DFT results

Formula, Symmetry, Case, Theory, Result
MoTiHf2Si2, "P21/m, No. 11", "(100) facet, 13.8 Å thin film", r²SCAN, workfunction 3.18 eV
Ca5Ge3O, Fmmm, "In substituting for Ge (site 3 of 3), 1 in 12", PET-MAD-S 1.6 (machine-learned potential), substitution energy 0.56 eV
RhIrSrO6, "P312, No. 149", "point defect Sr_i^×, 27 atoms per supercell", r²SCAN, D(E) averaged from about 0.4 eV below to about 0.4 eV above E_F 0.422 states/eV per atom; spin polarization near E_F 11.41 %; net spin magnetic moment per cell 4.003 μB; maximum local spin moment 0.992 μB
TiHfPb2O6, "Cm, No. 8", "point defect V_O^× (site 4 of 4), 30-site supercell, all Δμ = 0 relative to the elemental phases", r²SCAN+rVV10, formation energy E_f 5.59 eV
CoPTe, P21/c, "(010) surface, 5.8 Å film", r²SCAN, average nearest-neighbour interatomic distance 2.259 Å; separation of the film's two opposite outermost atomic planes 4.604 Å; separation of the closest pair of atoms 2.106 Å
AlGaInN3, "Pmm2, No. 25", -, PBEsol, cell volume per atom 12.3 Å³ per atom
Al3NiCoRh, "P3m1, No. 156", "(11-20) facet, 6.1 Å thin film", r²SCAN, computed band gap E_g 0.00 eV
Ag4Zr, "I4/m, No. 87", -, HSE06, computed band gap E_g 0.00 eV